Calculated properties

Task: estimate the r²SCAN with semicore states result for an O atom (bonded to 1 Ga and 3 Zn at 1.88 to 2.11 Å) in amorphous oxide with a metal composition of In:Ga:Zn = 1:2:1 (melt-quench model no. 6, without defects) (remark: such values missed their lab check; a learned potential made the glass).
Answer: nuclear quadrupole coupling constant C_Q of ¹⁷O 4.89 MHz

Task: estimate the LAK on r²SCAN geometries result for an O atom (bonded to 1 In and 2 Ga; 2.64 Å from the defect) at an O vacancy with one H 2.4 Å away (charge -1; as H on metal; the missing O was bonded to 1 In, 1 Ga and 2 Zn; the metals nearest to the vacant site are In at 1.7 Å, In at 1.9 Å, Ga at 2.5 Å, In at 2.5 Å and In at 3.4 Å) in amorphous oxide with a metal composition of In:Ga:Zn = 3:2:1 (remark: such values missed their lab check; a learned potential made the glass; it may ionize in a larger cell; metals trap two of the electrons, and in HSE06 such forms are almost never as stable as charge +1).
Answer: nuclear quadrupole coupling constant C_Q of ¹⁷O -5.73 MHz

Q: What does LAK on r²SCAN geometries give for an O atom (bonded to 4 Ga at 1.84 to 2.22 Å) in glassy Ga₂O₃ (melt-quench model no. 8, without defects) (remark: such values missed their lab check; a learned potential made the glass)?
A: The nuclear quadrupole coupling constant C_Q of ¹⁷O is -3.18 MHz.

Q: What does LAK on r²SCAN geometries give for an O atom (bonded to 4 In at 2.15 to 2.22 Å) in indium zinc oxide (amorphous, 5 In per 1 Zn) (melt-quench model no. 7, without defects) (remark: such values missed their lab check; a learned potential made the glass; the sign means little, as η is near 1)?
A: The nuclear quadrupole coupling constant C_Q of ¹⁷O is -1.13 MHz.

Q: What does r²SCAN with semicore states give for an O atom (bonded to 1 In and 2 Ga at 1.84 to 2.13 Å) in amorphous In-Ga-Zn oxide (In:Ga:Zn = 2:3:1) (defect-free, quenched sample 6) (remark: such values missed their lab check; a learned potential made the glass)?
A: The nuclear quadrupole coupling constant C_Q of ¹⁷O is 6.29 MHz.

Task: estimate the r2SCAN result for an O atom (bonded to 3 In and 1 Ga; to 2 In and 1 Ga without the defect; 2.74 Å from the defect) at interstitial H (charge -1; as H on metal; nearest metals In at 1.8 Å, In at 2.0 Å, Ga at 3.1 Å, Ga at 3.5 Å and Ga at 3.7 Å) in indium gallium oxide (amorphous, 1 In per 1 Ga) (remark: such values missed their lab check; a learned potential made the glass; usually not the lowest form at this charge).
Answer: nuclear quadrupole coupling constant C_Q of ¹⁷O 2.47 MHz and EFG tensor asymmetry 0.65

Task: estimate the HSE06 on r²SCAN geometries result for an O atom (bonded to 2 In and 2 Zn; 3.54 Å from the defect) (the higher in coupling of 2 such) at an O vacancy holding two H (charge +2; as one H on metal and a hydroxyl; the missing O was bonded to 4 In; nearest metals In at 2.1 Å, In at 2.3 Å, In at 2.3 Å, In at 2.7 Å and Zn at 3.7 Å) in indium zinc oxide (amorphous, 2 In per 1 Zn) (remark: such values missed their lab check; a learned potential made the glass).
Answer: nuclear quadrupole coupling constant C_Q of ¹⁷O 1.89 MHz

Q: What does LAK on r²SCAN geometries give for an O atom (bonded to 3 In at 2.04 to 2.23 Å) in amorphous In-Ga-Zn oxide (In:Ga:Zn = 3:1:1) (defect-free, quenched sample 6) (remark: such values missed their lab check; a learned potential made the glass)?
A: The nuclear quadrupole coupling constant C_Q of ¹⁷O is 5.77 MHz.

Q: What does LAK on r²SCAN geometries give for an O atom (bonded to 2 In, 1 Ga and 1 Zn; to 2 In and 1 Ga without the defect; 3.02 Å from the defect) at an O vacancy with one H 3.6 Å away (charge -1; as H on metal; the missing O was bonded to 2 In and 1 Ga; the metals nearest to the vacant site are Zn at 1.5 Å, In at 1.9 Å, Zn at 2.1 Å, Zn at 2.6 Å and Ga at 3.0 Å) in amorphous InGaZnO4 (cooled at 270 K/ps) (remark: such values missed their lab check; a learned potential made the glass; metals trap two of the electrons, and in HSE06 such forms are almost never as stable as charge +1; includes a lasting rearrangement of the glass)?
A: The nuclear quadrupole coupling constant C_Q of ¹⁷O is -1.59 MHz.

Task: estimate the r²SCAN with semicore states result for an O atom (bonded to 2 Ga and 2 Zn at 1.86 to 2.16 Å) in gallium zinc oxide (amorphous, 2 Ga per 1 Zn) (melt-quench model no. 3, without defects) (remark: such values missed their lab check; a learned potential made the glass).
Answer: nuclear quadrupole coupling constant C_Q of ¹⁷O 2.95 MHz

Q: What does HSE06 on r²SCAN geometries give for an O atom (bonded to 3 Ga; 3.75 Å from the defect) at interstitial H (charge +1; as a hydroxyl; nearest metals Ga at 2.4 Å, Ga at 2.4 Å, Ga at 2.6 Å, Zn at 2.7 Å and Zn at 3.1 Å) in gallium zinc oxide (amorphous, 5 Ga per 1 Zn) (remark: such values missed their lab check; a learned potential made the glass)?
A: The nuclear quadrupole coupling constant C_Q of ¹⁷O is 5.72 MHz.

Task: estimate the r2SCAN result for an O atom (bonded to 2 In and 1 Zn; 3.85 Å from the defect) at an O vacancy holding one H (charge +1; as H on metal; the missing O was bonded to 1 In and 3 Zn; nearest metals Zn at 1.7 Å, In at 1.9 Å, Zn at 2.2 Å, Zn at 2.7 Å and In at 3.3 Å) in indium zinc oxide (amorphous, 1 In per 2 Zn) (remark: such values missed their lab check; a learned potential made the glass).
Answer: nuclear quadrupole coupling constant C_Q of ¹⁷O 4.67 MHz and EFG tensor asymmetry 0.46